| Compound | Space group | Case | Theory | ΔE<sub>ads</sub> of undissociated CO (relaxed and computed with an ML potential) [eV] |
|---|---|---|---|---|
| Ru<sub>3</sub>GaGe<sub>2</sub> | No. 65 | (131) surface plane | PET-MAD | -2.20 |